DFT results

Task: estimate the r2SCAN+rVV10 result for rhombohedral potassium uranium titanium sulfide (K4U3TiS8) (R-3m, no. 166).
Answer: K 3p PDOS per atom integrated over occupied states 6.0, normalized first moment of the occupied K 3p projected density of states about EF -15.15 eV, U 6d PDOS per atom integrated over occupied states 2.2, U 5f PDOS per atom integrated over occupied states 3.0, normalized first moment of the occupied U 5f projected density of states about EF -0.95 eV and Ti 3d PDOS per atom integrated over occupied states 2.7

Task: estimate the r2SCAN result for triclinic AgTi4(PO4)6 (P-1, no. 2).
Answer: O 2p PDOS per atom integrated over occupied states 5.0 and centre of gravity of the occupied O 2p states with respect to the top of the valence band -3.00 eV

Q: What does r2SCAN give for tetragonal Sr-Ca-La-Pt compound SrCa2LaPt (P4/mmm, no. 123)?
A: The La 5d PDOS per atom integrated over occupied states is 2.6, the normalized first moment of the occupied La 5d projected density of states about EF is -1.58 eV, the La 4f PDOS per atom integrated over occupied states is 0.2, the normalized first moment of the occupied La 4f projected density of states about EF is -2.41 eV, the Pt 5d PDOS per atom integrated over occupied states is 9.2 and the normalized first moment of the occupied Pt 5d projected density of states about EF is -3.60 eV.

Task: estimate the r2SCAN+rVV10 result for orthorhombic La2GeAs (Cmcm, no. 63).
Answer: La 5d PDOS per atom integrated over occupied states 2.1, La 4f PDOS per atom integrated over occupied states 0.1, normalized first moment of the occupied La 4f projected density of states about EF -1.88 eV, Ge 4s PDOS per atom integrated over occupied states 1.4, normalized first moment of the occupied Ge 4s projected density of states about EF -8.28 eV and Ge 4p PDOS per atom integrated over occupied states 2.7

Task: estimate the r2SCAN result for Na1.5Li1.5AlF6 garnet.
Answer: Al 3p PDOS per atom integrated over occupied states 0.5, centre of gravity of the occupied Al 3p states with respect to the top of the valence band -2.68 eV, F 2p PDOS per atom integrated over occupied states 5.8 and centre of gravity of the occupied F 2p states with respect to the top of the valence band -1.34 eV

Task: estimate the r2SCAN result for tetragonal barium platinum copper germanide (Ba2Pt3CuGe4) (P-4m2, no. 115).
Answer: Ge 4s PDOS per atom integrated over occupied states 1.6, normalized first moment of the occupied Ge 4s projected density of states about EF -8.57 eV, Ge 4p PDOS per atom integrated over occupied states 3.1 and normalized first moment of the occupied Ge 4p projected density of states about EF -3.16 eV

Task: estimate the r2SCAN+rVV10 result for Cu2SnTe3 (Fdd2).
Answer: Cu 3d PDOS per atom integrated over occupied states 9.8, normalized first moment of the occupied Cu 3d projected density of states about EF -2.71 eV, Sn 5s PDOS per atom integrated over occupied states 1.5, normalized first moment of the occupied Sn 5s projected density of states about EF -8.44 eV, Sn 5p PDOS per atom integrated over occupied states 2.2 and Te 5s PDOS per atom integrated over occupied states 1.8

Task: estimate the r2SCAN result for monoclinic Pd-Au-In compound Pd2Au5In4 (P2/m, no. 10).
Answer: Pd 4d PDOS per atom integrated over occupied states 9.4, normalized first moment of the occupied Pd 4d projected density of states about EF -3.28 eV, Au 5d PDOS per atom integrated over occupied states 9.7, normalized first moment of the occupied Au 5d projected density of states about EF -4.62 eV, In 5s PDOS per atom integrated over occupied states 1.1 and normalized first moment of the occupied In 5s projected density of states about EF -6.44 eV

Task: estimate the r2SCAN+rVV10 result for GaBi (Cmcm).
Answer: Bi 6p PDOS per atom integrated over occupied states 3.0 and normalized first moment of the occupied Bi 6p projected density of states about EF -2.76 eV

Q: What does r2SCAN give for tetragonal La-Pd-In compound LaPdIn6 (P4/mmm, no. 123)?
A: The La 5d PDOS per atom integrated over occupied states is 2.0, the normalized first moment of the occupied La 5d projected density of states about EF is -2.16 eV, the La 4f PDOS per atom integrated over occupied states is 0.2, the normalized first moment of the occupied La 4f projected density of states about EF is -1.02 eV, the Pd 4d PDOS per atom integrated over occupied states is 9.3 and the normalized first moment of the occupied Pd 4d projected density of states about EF is -3.54 eV.

Q: What does r2SCAN+U give for Fe3B7O13F boracite?
A: The F 2p PDOS per atom integrated over occupied states is 5.7 and the centre of gravity of the occupied F 2p states with respect to the top of the valence band is -5.44 eV.

Q: What does r2SCAN give for RbLiF3 (P21/c)?
A: The Rb 4p PDOS per atom integrated over occupied states is 6.0, the centre of gravity of the occupied Rb 4p states with respect to the top of the valence band is -6.97 eV, the F 2p PDOS per atom integrated over occupied states is 5.6 and the centre of gravity of the occupied F 2p states with respect to the top of the valence band is -1.35 eV.

Q: What does r2SCAN+rVV10 give for Y3Zr2Sb3 (P63/mcm)?
A: The Sb 5p PDOS per atom integrated over occupied states is 3.7 and the normalized first moment of the occupied Sb 5p projected density of states about EF is -3.39 eV.

Q: What does r2SCAN give for trigonal Tl2Al2Sb2O7 (P-3m1, no. 164)?
A: The Sb 5s PDOS per atom integrated over occupied states is 1.4, the centre of gravity of the occupied Sb 5s states with respect to the top of the valence band is -5.84 eV, the Sb 5p PDOS per atom integrated over occupied states is 1.6, the centre of gravity of the occupied Sb 5p states with respect to the top of the valence band is -2.95 eV, the O 2p PDOS per atom integrated over occupied states is 5.1 and the centre of gravity of the occupied O 2p states with respect to the top of the valence band is -2.32 eV.

Task: estimate the r2SCAN result for rhombohedral strontium lanthanum iridium oxide (Sr2LaIrO6) (R-3, no. 148).
Answer: La 5d PDOS per atom integrated over occupied states 1.3, normalized first moment of the occupied La 5d projected density of states about EF -3.81 eV, La 4f PDOS per atom integrated over occupied states 0.3, normalized first moment of the occupied La 4f projected density of states about EF -2.79 eV, Ir 5d PDOS per atom integrated over occupied states 6.3 and normalized first moment of the occupied Ir 5d projected density of states about EF -4.57 eV

Task: estimate the r2SCAN+U result for monoclinic zinc manganese tantalum oxide (Zn2MnTa2O8) (C2/c, no. 15).
Answer: Zn 3d PDOS per atom integrated over occupied states 9.9, centre of gravity of the occupied Zn 3d states with respect to the top of the valence band -5.49 eV, Mn 3d PDOS per atom integrated over occupied states 5.1, centre of gravity of the occupied Mn 3d states with respect to the top of the valence band -2.12 eV, Ta 5d PDOS per atom integrated over occupied states 2.4 and centre of gravity of the occupied Ta 5d states with respect to the top of the valence band -4.87 eV

Task: estimate the r2SCAN+rVV10 result for rhombohedral mercury manganese telluride (HgMnTe2) (R3m, no. 160).
Answer: Te 5p PDOS per atom integrated over occupied states 4.5 and normalized first moment of the occupied Te 5p projected density of states about EF -3.05 eV

Task: estimate the r2SCAN result for hexagonal americium rhenium oxide (AmRe3O12) (P63/m, no. 176).
Answer: O 2p PDOS per atom integrated over occupied states 4.7 and centre of gravity of the occupied O 2p states with respect to the top of the valence band -3.80 eV

Task: estimate the r2SCAN result for rhombohedral Sc-Mg-Cu-Ag compound Sc4MgCu2Ag (R-3m, no. 166).
Answer: Sc 3d PDOS per atom integrated over occupied states 2.0, normalized first moment of the occupied Sc 3d projected density of states about EF -1.53 eV, Cu 3d PDOS per atom integrated over occupied states 9.7, normalized first moment of the occupied Cu 3d projected density of states about EF -3.11 eV, Ag 4d PDOS per atom integrated over occupied states 9.7 and normalized first moment of the occupied Ag 4d projected density of states about EF -5.68 eV

Q: What does r2SCAN give for orthorhombic barium tin oxide (Ba7Sn3O2) (Cmmm, no. 65)?
A: The O 2p PDOS per atom integrated over occupied states is 5.3 and the normalized first moment of the occupied O 2p projected density of states about EF is -3.70 eV.

Q: What does r2SCAN give for triclinic Rb3In(IO3)6 (P-1, no. 2)?
A: The I 5p PDOS per atom integrated over occupied states is 2.2, the centre of gravity of the occupied I 5p states with respect to the top of the valence band is -5.09 eV, the O 2p PDOS per atom integrated over occupied states is 5.0 and the centre of gravity of the occupied O 2p states with respect to the top of the valence band is -2.36 eV.

Q: What does r2SCAN give for orthorhombic Y-In-Sn compound Y4InSn3 (Pmm2, no. 25)?
A: The Sn 5s PDOS per atom integrated over occupied states is 1.3, the normalized first moment of the occupied Sn 5s projected density of states about EF is -7.66 eV, the Sn 5p PDOS per atom integrated over occupied states is 3.0 and the normalized first moment of the occupied Sn 5p projected density of states about EF is -2.44 eV.

Task: estimate the r2SCAN result for orthorhombic Mg-Zn-In compound Mg8ZnIn2 (Immm, no. 71).
Answer: Zn 3d PDOS per atom integrated over occupied states 10, normalized first moment of the occupied Zn 3d projected density of states about EF -7.59 eV, In 5s PDOS per atom integrated over occupied states 1.7, normalized first moment of the occupied In 5s projected density of states about EF -5.89 eV, In 5p PDOS per atom integrated over occupied states 3.9 and normalized first moment of the occupied In 5p projected density of states about EF -2.57 eV

Task: estimate the r2SCAN+rVV10 result for tetragonal potassium manganese antimonide (KMnSb) (P4/nmm, no. 129).
Answer: K 3p PDOS per atom integrated over occupied states 6.0, centre of gravity of the occupied K 3p states with respect to the top of the valence band -14.71 eV, Mn 3d PDOS per atom integrated over occupied states 5.5, centre of gravity of the occupied Mn 3d states with respect to the top of the valence band -3.15 eV, Sb 5s PDOS per atom integrated over occupied states 1.7 and centre of gravity of the occupied Sb 5s states with respect to the top of the valence band -8.93 eV